DFT-r2SCAN run on Al-doped (11-23)[1-100] symmetric tilt GB in hcp Ru, substituted for Ru where the boundary is most open, one solute atom per 0.83 nm² of grain boundary (remark: this method missed its lab check) finished: E_seg vs. substitutional solute in bulk Ru (E_seg < 0: segregation favored) = -0.79 eV